Calculated properties

| Formula | Symmetry | Functional | Remark | Formation energy from the elements [eV/atom] |
|---|---|---|---|---|
| tetragonal Mg3SnSe4 | I-42m | r²SCAN+D3(BJ) | - | -1.1 |
| monoclinic Si2GeC2 | Cm | DFT (r2SCAN) | - | 0.1 |
| monoclinic Sn4PtS3Se7 | Cm | hybrid DFT (HSE06) | doubtful: it includes the strain energy of another functional's geometry | -0.4 |
| tetragonal HfNbAg | P4/nmm | OFR2 | doubtful: it includes the strain energy of another functional's geometry | -0.1 |
| monoclinic Al6PAs3Sb2 | Pm | DFT-PBEsol | - | -0.3 |
| cubic VCrMnSi | F-43m | DFT (r2SCAN) | doubtful | -0.4 |
| Lu2Sc4Zn5Si | C2/m | DFT-PBEsol | - | -0.4 |
| hexagonal Mo3InS3 | P6_3/m | DFT-PBEsol | - | -0.6 |
| trigonal Ta2CSeTe | P3m1 | MS-B86bl | doubtful: it includes the strain energy of another functional's geometry | -0.6 |
| tetragonal Sc2Hf2Pd9Pt3 | I4/mmm | MACE-MPA-0 (machine-learned potential) | - | -0.9 |
| hexagonal ZrNi2Si | P6_3/mmc | DFT-PBEsol | - | -0.8 |
| rhombohedral Rb2MnHgCl6 | R-3 | DFT (r2SCAN) | not the ground state | -1.7 |